Computed values

Rb2MgCdF6 (P4/mmm), Zn substituting for Cd, 1 in 4
functional: r²SCAN
a-axis lattice constant: 5.919 Å
unit cell dimension c: 4.226 Å
avg. dopant–NN distance (6 neighbors): 2.064 Å
lattice volume change on a per-atom basis: -2.696 %

orthorhombic MgRb2CsBr5 (Immm), (100) surface, film 10.5 angstroms in thickness
functional: EV93
ionization potential (IP): 4.98 eV

orthorhombic PtSbSe (Pmn2_1)
functional: r²SCAN
a-axis lattice constant: 4.072 Å
lattice constant b: 5.247 Å
unit cell dimension c: 6.351 Å
ρ: 9.688 g cm⁻³
average nearest-neighbor distance: 2.619 Å
mean interatomic distance between antimony and its 4 nearest neighbouring atoms: 2.654 Å

tetragonal Al2Ir3Mo (P4/mmm), (110) surface, film 8.1 angstroms in thickness
functional: PBEsol
E_vac − EF: 4.91 eV

orthorhombic Al4CoTi (Amm2), neutral missing Co atom (VCo), 36-atom cell, chemical potentials of the pure elements
functional: HSE06
remark: doubtful: it includes the strain energy of another functional's geometry
defect formation enthalpy ΔHf: 0.87 eV

tetragonal Pd4LaP2 (P4_2/mnm), As dopant on a P site (AsP), 1 out of 8
functional: PBEsol
density of states N(E) averaged over approximately EF ± 0.4 eV: 0.621 states/eV per atom

monoclinic Ag4AuPd (C2/m), (100) surface, film 4.3 angstroms in thickness
functional: HSE06
remark: doubtful: it includes the strain energy of another functional's geometry
surface energy σ: 0.93 J m-2

trigonal Al2Ir (P31m), Sn dopant on an Al site (SnAl) (13-fold site), 1 out of 36
functional: OFR2
remark: doubtful: it includes the strain energy of another functional's geometry
substitutional energy: 1.41 eV